amorphous HfO2 with 6.7 OH per nm², (cyclopentadienyl)indium adsorbed, 1.19 nm² cell, gas at 10 Pa by transition-state theory on optB88-vdW//r2SCAN+rVV10 (remark: not checked against measurements; one patch of a glass that a learned potential made) → log10 of the equilibrium site occupancy (fraction of sites) by the intact molecule at 250 °C, neglecting reactions -3.7
bare W(110) surface, reaction Hf(NMe2)4 → C8H23HfN4* + H* (by C-H scission; Hf(NMe2)4 = tetrakis(dimethylamido)hafnium) at a full inhibitor layer of octylphosphonic acid (bound by OctPO3H2 → PC8H18O3* + ½ H2; 5.4 per nm²), 1.48 nm² cell by r2SCAN+rVV10 (remark: not checked against measurements; a surface atom is drawn up, over an unknown barrier; from a constrained structure, not a true saddle; its electronic state is in doubt) → energy of the transition state with respect to the separated reactants 12.52 eV, surface reaction barrier starting from the adsorbed state 13.12 eV, ΔE‡ shift of the TS level by the inhibitor (inhibited − uninhibited, best site on each) 16.13 eV
F-covered TiN(111) with all sites of the next N plane occupied by F, reaction F* + MoOCl4 → Cl* + MoOFCl3, 0.93 nm² cell by r2SCAN+rVV10 (remark: this method missed its lab check on barriers; a lower path may exist; a structure isn't fully relaxed; includes a rearrangement of the surface; its electronic state is in doubt; other bonds change too; the path was followed in a higher electronic state; the saddle may be that of another motion) → surface reaction barrier starting from the adsorbed state 0.38 eV
bare Cu(100), reaction Ru(tmm)(CO)3 → Ru(tmm)(CO)2* + CO* (Ru(tmm)(CO)3 = tricarbonyl(trimethylenemethane)ruthenium) at a full inhibitor layer of aniline (bound by aniline → C6H6N* + ½ H2; 3.9 per nm²), less one molecule per cell,, 1.01 nm² cell by optB88-vdW//r2SCAN+rVV10 (remark: not checked against measurements; the inhibitors move aside, over an unknown barrier) → adsorbed-product state energy with respect to the isolated reactants -0.10 eV
amorphous InGaZnO4 with 6.9 OH per 100 Å² of surface, reaction O-H* + Ru(EtCp)2 → O-Ru(EtCp)* + EtCpH (Ru(EtCp)2 = bis(ethylcyclopentadienyl)ruthenium) at a full inhibitor layer of aniline (bound by aniline + OH* → C6H6N* + H2O; 4.3 per nm²), 1.16 nm² cell by optB88-vdW//r2SCAN+rVV10 (remark: not checked against measurements; one patch of a glass that a learned potential made; the slab has a lower form) → adsorbed-product state energy with respect to the isolated reactants 2.72 eV, ΔE_r for non-interacting reactants going to non-interacting products 2.43 eV
bare Ru(0001) surface, bis(cyclopentadienyl)nickel adsorbed on a full inhibitor layer of aniline (bound by aniline → C6H6N* + ½ H2; 1.9 per nm²), less one molecule per cell,, 1.57 nm² cell by optB88-vdW//r2SCAN+rVV10 (remark: not checked against measurements) → adsorption energy for molecular (undissociated) adsorption, negative if favorable -2.97 eV
Si(100)-(2×1) with H-Si-Si-H surface dimers (one H per dimer atom), reaction Hf(OiPr)4 → HfC12H28O4(H)* (in which the surface's Si-H bond parts, with what it took from the surface in brackets; Hf(OiPr)4 = tetraisopropoxohafnium), 2.36 nm² cell by HSE06-D3(BJ)//r2SCAN+rVV10 (remark: r2SCAN+rVV10 missed its lab check on barriers) → surface reaction barrier starting from the adsorbed state 0.98 eV, energy of the transition state with respect to the separated reactants 0.04 eV
methylated amorphous SiO2 with 2.8 Si-CH3/nm² and 1.4 OH/nm² (model of SiOCH), reaction C10H23Si* + H2 → C10H24Si + H* at a full inhibitor layer of (dimethylamino)dimethyl(octyl)silane (bound by SiMe2(nOct)(NMe2) + H* → SiC10H23* + C2H7N; 0.7 per nm²), 1.45 nm² cell, gas at 10 Pa by transition-state theory on ωB97M-V//r2SCAN+rVV10 (remark: r2SCAN+rVV10 missed its lab check on layers' densities and losses; one patch of a glass that a learned potential made; the slab may have a lower form) → E_A (Arrhenius) for volatile product desorption at 250 °C 0.84 eV, base-10 logarithm of the product desorption rate constant in s⁻¹ at 250 °C 10.3